Calculated properties

| Compound | Symmetry | Method | Calculated band gap [eV] |
|---|---|---|---|
| B<sub>3</sub>PAsSb | #8 | LDA | 0.64 |